Calculated properties

Calculations on a free-standing 2D crystal of rhombohedral Bi2PbPo4 in R-3m, #166 (1-layer-thick film) with rVV10 yield a cleavage energy E_cl of 0.54 J/m2.
With HISS, we obtain for a sheet of TeSe2 in R-3m (3 layers) a conduction band minimum below the vacuum level of 5.15 eV.
With r²SCAN+SOC, we obtain for the orthorhombic IrSiZr(100) surface in Pnma, #62 (6.5 Å slab) (remark: doubtful: it includes the strain energy of another functional's geometry) a surface energy per unit area of 2.57 J/m2.
With EAM (force field), we obtain for MgZrCo in Cmcm (remark: doubtful: it relaxed to a cell whose proportions differ from the given one's by over 8%) a compression modulus of 100 GPa.
Calculations on the (010) surface of CsRbHOCl in Cm (6.5 Å film) with r²SCAN yield an E_vac − E_VBM of 4.59 eV.
Calculations on a substitutional O impurity at the N site (ON) (site 3 of 4) in monoclinic C3Hf5N4Zr2 in Cm, #8 (1-in-12 replacement) with r²SCAN yield an average DOS within approximately ±0.4 eV of the Fermi level of 0.237 states/eV per atom.
With GGA-PBEsol, we obtain for Ga2V2O7 in C2/m a magnetic moment per atom of 0.18 μ_B/atom.
With r²SCAN, we obtain for a substitutional Au impurity at the Pt site (AuPt) in orthorhombic Al3PtTaTi in Amm2, #38 (1-in-6 replacement) a substitutional energy of 1.00 eV.